Computed values

In the lab, BaGe2 (orthorhombic, Pnma) shows a band gap of 1.0 eV.
Q: What does HSE06 give for barium digermanide (BaGe2) [P-3m1]?
A: The calculated E_gap is 0.00 eV.

Q: What does MS-B86bl give for Cu2 In1 Se4 Tl1 [I-4] (1/1 superlattice)?
A: The density of states N(E) averaged over approximately EF ± 0.4 eV is 0.153 states/eV per atom.

Task: estimate the PBEsol result for Ga2 S1 Se1 Te1 [Cc].
Answer: ΔHf -0.49 eV per atom

Q: What does LDA give for Ba2 Bi1 N6 Sc1 [P4/mmm] (1/1 superlattice)?
A: The calculated E_gap is 0.00 eV.